r2SCAN predicts that the (110) surface of MgYPdAu [F-43m] (4.8 Å film) has a work function of 3.2 eV. r2SCAN gives the (10-10) surface of SrAu2Cu [R-3m] (5.1 Å film) a work function of 3.2 eV.